Computed values

## amorphous In-Ga-Zn oxide (In:Ga:Zn = 1:1:2), Zn atom (bonded to 4 O; 3.48 Å from the defect) at interstitial H (charge -1; as H on metal; nearest metals Ga at 1.7 Å, In at 1.9 Å, Zn at 2.7 Å, In at 3.1 Å and Zn at 3.2 Å)
LAK on r²SCAN geometries results
remark: such values missed their lab check; a learned potential made the glass; usually not the lowest form at this charge
quadrupole coupling C_Q of ⁶⁷Zn: -20.9 MHz

## a-SiO2 with a surface OH coverage of 4.1 per nm², tetrakis(tert-butoxo)hafnium adsorbed on a full inhibitor layer of butylphosphonic acid (bound by BuPO3H2 + OH* → PC4H10O3* + H2O; 3.4 per nm²), less one molecule per cell,, simulation cell cross-section 1.45 nm²
optB88-vdW//r²SCAN+rVV10 results
remark: not checked against measurements; one patch of a glass that a learned potential made; the slab has a lower form
molecular adsorption energy (negative if bound): -1.73 eV

## bare 4H-SiC(11-20), surface Si atom (bonded to 4 C; 1.5 Å below the surface's top heavy atom; one of 8 alike)
PBEsol ΔSCF on r²SCAN+rVV10 geometries results
core-level Si 2p3/2 binding energy (from the vacuum level, calibrated to one measured line): 105.45 eV
core-level Si 2p3/2 binding-energy shift (relative to the substrate's own line): -0.12 eV

## m-HfO2(-111) fluorinated to 18.3 F per nm², ligand transfer F* + TiCl4 → Cl* + TiFCl3, which hands Cl to a top Hf atom (originally bonded to 5 F and 3 O; already with 1 Cl in place of as many F), 1.31 nm^2 surface supercell
ωB97M-V//r²SCAN+rVV10 results
remark: r2SCAN+rVV10 missed its lab check on barriers; the saddle may be that of another motion; the starting surface has a lower form; the surface is metastable, as it has a lower form
activation barrier (from the adsorbed state): 0.36 eV
transition-state energy (relative to the separated reactants): -0.34 eV
reverse barrier (from an intermediate): 0.03 eV

## BaAlGe in #187, r²SCAN geometry
r²SCAN + Boltzmann transport with a constant mean free path results
remark: this method missed its lab check; the lattice has imaginary phonons at 295 K in one or more functionals; so anisotropic that a polycrystal's value can lie far from the mean
apparent carrier density from the size of the mean Hall coefficient at 295 K: 5.80 ×10²² cm⁻³
Hall mobility at 295 K per nm of mean free path: 0.479 cm²/(V s)

## aqueous oxidation of the Si-Si bond of Si(AsH2)(SiH3)(OH)-SiH3 (a cluster model of silicon with arsenic) by peracetic acid, explicit solvation by 3 extra waters, 1 molar etchant, oxidation in more than one elementary step
ωB97M-V/SMD//B3LYP-D4 results
remark: this method missed its lab check
Gibbs energy barrier at 25 °C (largest rise from the reactants or any minimum reached first): 87.0 kJ/mol
log10 of the Eyring rate per bond in s⁻¹ (25 °C, 1 mol/L of etchant): -2.4
log10 of the second-order Eyring rate constant per bond in L mol⁻¹ s⁻¹ (25 °C, dilute limit): -2.4

## InGaZnO4 (amorphous, low density, 5.24 g/cm³), In atom (with a share of the trapped electrons; neighbours O at 2.09, 2.17, 2.23 and 2.46 Å; nearest metal In at 2.96 Å; 2.99 Å from the defect) at interstitial H (charge -1; as a hydroxyl; nearest metals Ga at 2.5 Å, In at 2.6 Å, Zn at 2.8 Å, In at 3.0 Å and In at 3.1 Å)
HSE06 ΔSCF on r²SCAN geometries results
remark: not checked against measurements; a learned potential made the glass; metals trap two of the electrons, and in HSE06 such forms are almost never as stable as charge +1; without the cell's charged background, about 0.2 eV higher per unit of positive charge
core-level In 3d binding-energy shift (relative to its element's mean in the defect-free film): -0.12 eV

## the gas-phase dissociative ionization e⁻ + SnBrI2 → SnI2 + Br⁺ + 2 e⁻
r²SCAN-D4//ωB97X-D3(BJ) results
remark: not checked against measurements
thermochemical threshold energy at 0 K: 13.60 eV

## dissociative electron ionisation of an isolated SiF2I molecule giving neutral SiF2, I⁺ and 2 outgoing electrons
CCSD(T)//ωB97X-D3(BJ) results
remark: not checked against measurements
thermochemical threshold energy at 0 K: 11.32 eV

## gas-phase ion-pair formation e⁻ + GeEt → Ge⁻ + C2H5⁺ + e⁻
PBE0-D3(BJ)//ωB97X-D3(BJ) results
remark: not checked against measurements
thermochemical threshold energy at 0 K: 9.25 eV

## (001)-oriented polar orthorhombic Hf0.5Zr0.5O2 film (space group Pca2_1) between two short-circuited RuAl(110) electrodes, 8 cation planes thick, ordered alloy, CsCl-type RuAl strained to fit the film, abrupt single-domain model, polarization counted from cubic fluorite, polarized from bottom to top, with one O vacancy in the outermost layer at the bottom interface, one per 79 Å², neutral cell
RPBE on r²SCAN+rVV10 geometries results
remark: not checked against measurements
vacancy formation energy (relative to O2 at 0 K, uncorrected): 3.18 eV

## Co in P63/mmc, H trapped at a vacancy, ferromagnetic
RPBE results
remark: not checked against measurements
log10 of the vacancies per host atom needed to trap half of the H (100 °C): -3.8
log10 of the vacancies per host atom needed to trap half of the H (400 °C): -2.6
log10 of the vacancies per host atom needed to trap half of the H (800 °C): -2.0